Calculated properties

r2SCAN predicts that the (100) surface of Cu2 Si1 Te3 in Imm2 (6.3 Å thick) has a work function of 5.2 eV.